formula, system, theory, remark, result
fluorine-terminated m-HfO₂(1̄11) with a F surface density of 18.3 nm⁻², "etch step HCl(g) → Cl (on 1 Hf) + H (on 1 O), with the surface's Hf-F and Hf-F formed, and O-Hf and Hf-F parted (HCl splitting its H-Cl bond, starting over Hf and O), surface unit cell of 1.31 nm²", rev-vdW-DF2//r²SCAN+rVV10, "not checked against measurements; a higher saddle may lie on the way; the saddle covers only a later part of the step; the saddle covers only part of the step; the surface is metastable, as it has a lower form", activation energy of the reverse reaction 0.01 eV
gas-phase dissociative electron attachment e⁻ + BH(iPr)2 → BH(iPr)⁻ + iPr, -, CCSD(T)//ωB97X-D3(BJ), not checked against measurements; a ground state's spin is unsure, thermochemical reaction threshold ΔE(0 K) 3.91 eV
cyclo-C(CHO)CHCHCHCH adsorbed on Ir(100), -, r²SCAN+rVV10//rev-vdW-DF2, the same calculation in rev-vdW-DF2 missed its lab check, "reaction energy to form it from the gases H₂O, CH₄ and H₂ 5.17 eV"
hydroxylated (0001) surface of α-Al₂O₃ with a bridging OH density of 15.3 nm⁻², "Si atom (in a molecule with no bond to the surface; bonded to O and 3 C) of intact adsorbed SiMe3(OMe), θ = 0.73 nm⁻²", r²SCAN ΔSCF on r²SCAN+rVV10 geometries, "its lab check passed, but had no case like this", "Si 2p3/2 BE (vs. E_vac of the adsorbate-free surface, one-point calibration to experiment) 105.77 eV"
a free-standing (001) film of 6 cation layers cut from polar orthorhombic (Pca21) ZrO2, "polar axis c, 1×2 cell, with 2 × (OH⁻ added on the positive face and H⁺ added on the negative face), doped with 1 Ce for Zr per 53 Å² cell, dopants in the middle layers", r²SCAN on r²SCAN+rVV10 geometries, not checked against measurements, "incorporation energy per Ce dopant from fluorite-structure CeO₂, with monoclinic ZrO₂ as by-product 0.378 eV per Ce"
α-cristobalite SiO2(101) with 4.9 single silanols per nm², "C atom (in a molecule with no bond to the surface; bonded to 2 H, O and C; one of 2 alike) of intact adsorbed ethylene glycol, coverage 0.61 per nm²", r²SCAN+rVV10, -, "minimum bond distance r_min(C–H) 1.09 Å; length of the longest carbon–hydrogen bond 1.10 Å; length of the C–O bond 1.43 Å; bond distance R(C–C) 1.52 Å; height along the surface normal, measured from the adsorbate-free slab's topmost heavy atom 2.1 Å"
"Σ9 (221) symmetric tilt boundary about [11̄0] in fcc Al, with Bi on an Al site", "0 K tensile test normal to the grain boundary with no lateral cell relaxation, one Bi atom for every 0.48 nm² of boundary, 80-site bicrystal model measuring 5.6 Å in its narrowest direction with a boundary every 14 Å", DFT (r2SCAN), "not checked against measurements; a rearranged structure's, as it gave way in part first, so it may depend much on the loading steps; usually a few % past an instability", "ideal strength in tension, taken as the highest normal stress 6.5 GPa"
"hydroxylated monoclinic ZrO2(001), with 7.5 bridging OH per nm²", "adsorbed product of the step O-H* + Ta(NtBu)(NEt2)3 → O-Ta(NtBu)(NEt2)2* + HNEt2, coverage 0.93 per nm²", r²SCAN on r²SCAN+rVV10 geometries, the product may have lower forms, vacuum-level shift upon adsorption (vs. the adsorbate-free surface) -0.39 eV
subsurface interstitial B under the Si-terminated MnP-type RhSi(011) surface, "axes b < a < c, 1.3 B atoms/nm², most stable site 2.15 to 4.3 Å deep", RPBE on rescaled rev-vdW-DF2 geometries, the same calculation in rev-vdW-DF2 missed its lab check on pure metals, energy of absorption per B atom from BH₃ gas with release of 3/2 H₂ gas (negative if exothermic) 0.36 eV; energy relative to adsorbed B 0.16 eV
OH adsorbed at the bare (100) facet of NiO, "molecular adsorption, coverage 0.73 nm⁻²", rev-vdW-DF2//r²SCAN+rVV10, "not checked against measurements; the gap nearly closes, so it's sensitive to the cell and method; no Hubbard U", "energy of adsorption, negative when adsorption is favorable -2.49 eV"
pristine Mo(110), "C atom (bonded to H, 2 C and Ru, and to Mo of the surface; C-C 1.43 to 1.50 Å, C-Ru 2.25 Å, C-surface Mo 2.55 Å) of intact adsorbed (benzene)(1,3-cyclohexadiene)ruthenium, θ = 0.89 nm⁻²", r²SCAN ΔSCF on r²SCAN+rVV10 geometries, "not checked against measurements; partly dissociated, with a bond stretched by over 18%", "core-level C 1s binding-energy shift (relative to C bonded to H, 2 C and Ru in gaseous Ru(C6H6)(chd), a mean over 6 such atoms, after adding the adsorbate-free surface's work function) -1.30 eV; initial-state part of the C 1s shift (relative to C bonded to H, 2 C and Ru in gaseous Ru(C6H6)(chd), a mean over 6 such atoms, after adding the adsorbate-free surface's work function) 1.05 eV; final-state (screening) part of the C 1s shift (relative to C bonded to H, 2 C and Ru in gaseous Ru(C6H6)(chd), a mean over 6 such atoms, after adding the adsorbate-free surface's work function) -2.35 eV"
an adlayer of OH on Al/Cu-terminated θ-CuAl2(101), 1.41 nm² cell, optB88-vdW//rev-vdW-DF2, not checked against measurements; the surface itself rearranges; lies above a mixture of thinner and denser layers in rev-vdW-DF2, "E_form per adsorbate (mean, 2.1 nm⁻², reference states H₂O(g), H₂(g)) -1.36 eV; E_form per adsorbate (mean, 4.3 nm⁻², reference states H₂O(g), H₂(g)) -1.38 eV; E_form per adsorbate (mean, 6.4 nm⁻², reference states H₂O(g), H₂(g)) -1.41 eV"